First-principles data

We ran GGA-PBEsol on Cs2TlInBr4 (P2/m) and found that its GH is 6.16 GPa, its VRH Young's modulus is 16.45 GPa, its ν_VRH is 0.335, its polycrystalline longitudinal sound velocity is 2.307 km s⁻¹ and its isotropic aggregate VS is 1.150 km s⁻¹. When Sn5GeSi4C2 (Cm) is calculated with PET-OMAD-S (machine-learned potential), the GH is 38.80 GPa, the VRH Young's modulus is 99.07 GPa, the ω_max(Γ) of the simulation cell is 764.0 cm^-1, the enthalpy of mixing ΔH_mix from the Imm2 end members Ge3Si2C and Sn3Si2C is 38.58 meV per atom, the ν_VRH is 0.277 and the polycrystalline longitudinal sound velocity is 4.925 km s⁻¹. When Sc4AlC2Sb (P-6m2) is calculated with MACE-MPA-0 (machine-learned potential), the GH is 46.56 GPa, the VRH Young's modulus is 116.3 GPa, the C11 is 159.0 GPa, the C12 is 59.50 GPa, the C13 is 35.51 GPa and the C33 is 126.6 GPa. We ran SevenNet-l3i5 (machine-learned potential) on IrRh2Pt (I-4m2) and found that its GH is 99.18 GPa, its VRH Young's modulus is 267.4 GPa, its C11 is 372.2 GPa, its C12 is 244.4 GPa, its C13 is 256.4 GPa and its C33 is 380.0 GPa.